According to transition-state theory on HSE06-D3(BJ)//r²SCAN+rVV10, the reaction OH* + PhCOOH → C7H5O2* + H2O (PhCOOH = benzoic acid) on amorphous Al2O3 with 7.2×10¹⁴ OH/cm² (1.11 nm² supercell, gas pressure 10 Pa) (remark: r2SCAN+rVV10 missed its lab check on sticking probabilities; a lower path may exist; an unconfirmed saddle; one patch of a glass that a learned potential made; the slab has a lower form; with estimated vibrations) has a log10 of the reverse rate constant in s⁻¹ (250 °C) of 12.1 and a log10 of the reaction probability per collision (250 °C) of 0.0. According to PBEsol on r²SCAN+rVV10 geometries, a short-circuited Pd(001)/PbTiO3(001)/Pd(001) capacitor with a tetragonal P4mm film (16 cation planes thick, ending in TiO2 below and PbO above, fcc Pd strained to fit the film, abrupt single-domain model) (remark: not checked against measurements; carriers spilled into the film in r2SCAN+rVV10, so barriers and fields reflect a pinned band edge, not the interface) has a difference between the polarities in the two interfaces' mean electron barrier (polarized up minus down) of 0.18 eV. According to r²SCAN+rVV10//rev-vdW-DF2, the reaction cyclo[C(C)CHCHC(CC)CHCH]* → cyclo[C(C)CCHC(CC)CHCH]* + H* on Ru(0001) (remark: the same calculation in rev-vdW-DF2 missed its lab check) has an activation barrier from the adsorbed reactant of 0.99 eV. According to ωB97M-V/SMD//B3LYP-D4, Ti–N bond cleavage in Ti(OH)3-NH2 (a cluster model of an oxidized titanium nitride surface) by HF in aqueous solution (3 additional explicit water molecules, 1 M etchant, pathway in which the metal first binds the incoming group) (remark: this method missed its lab check; includes the metal's uptake of water; the metal may hold too few waters) has a Gibbs energy of the reactant complex relative to the separated reactants (25 °C) of -11.9 kJ/mol, a Gibbs energy of the first transition state relative to the separated reactants (Ti-F forms, 25 °C) of 10.3 kJ/mol, a Gibbs energy of the intermediate relative to the separated reactants (with the bond whole and a new group other than water on the metal, 25 °C) of -45.2 kJ/mol, a Gibbs energy of the second transition state relative to the separated reactants (Ti-N breaks, 25 °C) of -12.1 kJ/mol and a Gibbs energy of the product complex relative to the separated reactants (25 °C) of -44.8 kJ/mol. At the ωB97M-V/SMD//B3LYP-D4 level, the fourth transition state in the aqueous cleavage of the Si-Si bond of Si(OH)3-SiH3 (a cluster model of silicon) by water (helped by ethylenediamine) (3 further explicit waters, etchant at 1 mol/L, associative path; at this point: H transfer) shows an intrinsic atomic orbital charge on the central Si of 1.86 e and an intrinsic atomic orbital charge on the leaving Si of -0.01 e. According to DFT-HSE06, a complex of O-site F and O-site F (FO–FO) in MgO (minimum-energy configuration at every charge state) (remark: the pair may not be bound; not checked against measurements) has a lowest principal value of the elastic dipole (positive if it expands the crystal) (charge +2, Fermi level at the valence band top) of 5.5 eV, a middle principal value of the elastic dipole (positive if it expands the crystal) (charge +2, Fermi level at the valence band top) of 6.0 eV and a highest principal value of the elastic dipole (positive if it expands the crystal) (charge +2, Fermi level at the valence band top) of 6.4 eV. At the HISS level, interstitial W in wurtzite GaN (P63mc) (net spin 1 μB at charge +3 and 2 μB at charge +2, in a metastable form at charge +2) shows a mass-weighted displacement ΔQ between the charge states (+3/+2) of 4.68 amu^½ Å and a largest displacement of an atom between the charge states (+3/+2) of 0.28 Å. According to rev-vdW-DF2, NH3 adsorbed on Mo(110) precovered with 1.8 CH2CHCH2 per nm² (1.12 nm² cell) (remark: this method missed its lab check on clean surfaces) has an adsorption energy (negative if bound) of -0.98 eV and a change in adsorption energy from the clean surface (positive if weaker) of 0.14 eV. According to optB88-vdW//rev-vdW-DF2, the reaction Ir(CH2CHCH2)3* + O* → Ir(CH2CHCH2)2* + CH2CH(CH2)O* on Ir(111) (remark: the same calculation in rev-vdW-DF2 missed its lab check; only an estimate, as no saddle converged) has an activation barrier from the separately adsorbed reactants of 0.51 eV. At the LAK on r²SCAN geometries level, an In atom (neighbours O at 2.04, 2.05, 2.07 and 2.08 Å; nearest metal Ga at 3.27 Å; 4.55 Å from the defect) at an O vacancy (charge +1; the missing O was bonded to 1 In, 1 Ga and 2 Zn; nearest metals Ga at 1.7 Å, Zn at 2.1 Å, Zn at 2.2 Å, In at 2.4 Å and Zn at 3.5 Å) in non-crystalline In–Ga–Zn oxide with [In]:[Ga]:[Zn] = 4:2:3 (remark: not checked against measurements; a learned potential made the glass; the isotropic part lacks core polarization; this form is never the stable one in HSE06) shows an isotropic ¹¹⁵In hyperfine coupling of 86.0 MHz, a principal ¹¹⁵In hyperfine value (smallest in size) of 83.0 MHz, a principal ¹¹⁵In hyperfine value (middle in size) of 83.0 MHz and a principal ¹¹⁵In hyperfine value (largest in size) of 92.0 MHz. At the DD-RSH-CAM level, O-site B (BO) in zircon-type HfO4Si (remark: a charge may not be stable) shows an emission width at 300 K (hole capture at charge +2) of 1.04 eV. At the optB88-vdW//r²SCAN+rVV10 level, the reaction Hf(NO3)4 → HfN4O12* (with its ring open) at a full inhibitor layer of acetic acid (bound by AcOH → C2H3O2* + ½ H2; 6.7 per nm²) on clean copper (111) surface (surface cell area 1.48 nm²) (remark: not checked against measurements; an unconfirmed saddle; the inhibitors move aside, over an unknown barrier) shows a transition-state energy (relative to the separated reactants) of 0.25 eV and an activation barrier (from the adsorbed state) of 1.04 eV. At the PBE0-D3(BJ)//ωB97X-D3(BJ) level, the gas-phase dissociative electron attachment e⁻ + InMeI2 → InI2⁻ + CH3 (remark: not checked against measurements) shows a thermochemical threshold energy at 0 K of -0.79 eV. According to r²SCAN+rVV10, Si(100)-(2×1), with one H on each dimer atom, after adsorbing 3.4 HCl per nm² (1.18 nm² cell) (remark: a rebuilt layer, which a real surface needn't reach) has a mean Bader charge (added H bonded to 1 Si) of -0.67 e and a mean H-Si bond length (added H bonded to 1 Si) of 1.487 Å. At the harmonic transition-state theory on optB88-vdW//rev-vdW-DF2 level, the surface reaction Al(C2H5)2* + CoCl2* ⟶ Al(C2H5)2Cl* + CoCl* on the Al/Co-terminated CoAl(110) slab (remark: the same calculation in rev-vdW-DF2 missed its lab check on barriers; the program warned about an electronic state; the saddle has no imaginary mode on a rigid slab; close to its periodic image, so may depend on the cell's size; the saddle is only one stage's, and another may be higher; the barrier may be too low, as DFT didn't follow the whole path; DFT didn't follow the whole path) shows a log10 of the backward rate constant in s⁻¹ (300 °C, per site at unit coverages) of 5.8. At the DD-PBE0 level, the O-site N dopant in a-InGaZnO4 (original O-site coordination: Ga, Zn and In at 1.82, 2.01 and 2.11 Å, respectively) (remark: a learned potential made the glass; not checked against measurements, and a related check on crystals missed; a single hole may be bound too weakly; one site in one model) shows an effective correlation energy U of -0.54 eV.